Calculated properties

At the PBE0 level, TiCoBi [F-43m] shows a computed direct gap E_g,dir of 3.079 eV.